[r2SCAN] Ti2PtSiGe (space group I4/m): mass density = 8.557 g cm⁻³, mean nearest-neighbour distance = 2.471 Å, lattice parameter a = 8.908 Å, unit-cell edge length c = 7.661 Å
[SCAN+rVV10] PbHgSSe (space group R-3m): DOS near E_F (about ±0.2 eV) = 0.125 states/eV per atom
[PBEsol] Sc3SnO2 (space group P63/mmc): enthalpy of formation = -2.2 eV atom⁻¹
[LAK] MoIr3Co2 (space group P-6m2), same cell size and shape as MoCu3Co2: DOS near E_F (about ±0.2 eV) = 0.614 states/eV per atom, spin polarisation near the Fermi level = -37.07 %, maximum spin magnetic moment on a single atom = 2.019 μ_B
[r2SCAN] Ta5V3N8 (space group Amm2): mass density = 12.28 g cm⁻³, mean nearest-neighbour distance = 2.141 Å, lattice parameter a = 5.453 Å, cell length b = 5.797 Å, unit-cell edge length c = 10.01 Å, average V-site bond length (6 nearest neighbors) = 2.148 Å
[revPBE0] ZnMn2TiO6 (space group R3), +1.5% biaxial strain in the (0001) plane: magnetic moment per atom = 0.2 μB per atom
[PBEsol] AuInTe2 (space group I-42d): elastic stiffness coefficient c44 = 22.61 GPa, Hill-averaged Poisson ratio = 0.357, isotropic aggregate V_P = 3.150 km s⁻¹, isotropic aggregate V_S = 1.486 km s⁻¹, Debye characteristic temperature from elastic data = 155.8 K
[r2SCAN] Pd2Pb3 (space group P63/mmc): elastic stiffness coefficient c33 = 109.7 GPa, elastic stiffness coefficient c44 = 28.95 GPa, Hill-averaged Poisson ratio = 0.375, isotropic aggregate V_P = 3.040 km s⁻¹, isotropic aggregate V_S = 1.361 km s⁻¹, Debye characteristic temperature from elastic data = 158.3 K
[rVV10] CrIrTe (space group Cmcm), at 4 GPa: DOS near E_F (about ±0.2 eV) = 0.443 states/eV per atom, Voigt–Reuss–Hill shear modulus = 63.33 GPa, VRH-averaged elastic modulus E = 154.2 GPa, Hill-averaged Poisson ratio = 0.218
[PBEsol] BaMgAg2Ta2O8 (space group P-3): enthalpy of formation = -2.3 eV atom⁻¹
[TPSS] SrLaScO4 (space group I4mm): conduction-band effective mass = 0.70 m_e
[PET-OMAD-S (machine-learned potential)] HgTlAsSe (space group R3m): Voigt–Reuss–Hill shear modulus = 18.01 GPa, VRH-averaged elastic modulus E = 48.04 GPa, elastic stiffness coefficient c11 = 76.51 GPa, elastic stiffness coefficient c12 = 35.33 GPa, elastic stiffness coefficient c13 = 31.22 GPa, elastic stiffness coefficient c33 = 84.56 GPa
[r2SCAN+D3(BJ)] H4CuO2Cl2 (space group Pmna), at a pressure of 2.5 GPa: maximum first-shell bond length around chlorine = 2.290 Å, volume change = -7.893 %
[PBEsol] UCdO4 (space group Cmmm), +2.4% uniaxial strain along [001]: static dielectric constant = 16
[LDA] Mo2GaC MAX phase (space group P6_3/mmc), +1.5% [11-20] uniaxial strain: DOS near E_F (about ±0.2 eV) = 0.583 states/eV per atom
[r2SCAN+D3(BJ)-ATM] TiRhPtCu (space group Pmmm), at a pressure of 6 GPa: volume = 13 A^3/atom